Simulation summary

- wurtzite CdS (11-20) in P63mc, No. 186, 8.4 Å thick film: DFT-PBE calculated bandgap energy 1.8 eV [lab value: bulk CdS (P63mc): band gap 2.42 eV (bulk)]
- CoNi3Si8 in Pmmm, No. 47: DFT (LDA) average DOS within approximately ±0.4 eV of the Fermi level 0.193 states/eV per atom
- sphalerite ZnTe: PBE0@PBE calculated minimum vertical band gap 2.661 eV [lab value: band gap 2.25 eV (zinc blende)]
- PtSn4 in Ccce, (001) surface, 12.7 Å film: DFT (LDA) average nearest-neighbor distance ⟨d_NN⟩ 2.679 Å, film thickness (nucleus to nucleus) 11.55 Å, shortest interatomic distance 2.614 Å
- VW2Ge6 in C2/m, No. 12: DFT-PBE enthalpy of formation 0.0 eV/atom
- NbSnS4 in P2/m, No. 10, freestanding sheet, 3L: RPBE average DOS within approximately ±0.2 eV of the Fermi level 0.444 states/eV per atom
- L12 VIr3 (111), 11.0 Å thick film: DFT-r2SCAN surface formation energy 2.8 J/m2
- alpha-cristobalite SiO2 (001), 8.6 Å thick film: PBE+D3 (remark: doubtful: it includes the strain energy of another functional's geometry) surface formation energy 2.1 J/m2 [lab value: SiO2 (amorphous): mean surface energy 0.259 J/m² (296 K, surface enthalpy, dried precipitated silica gel, heat of solution calorimetry)]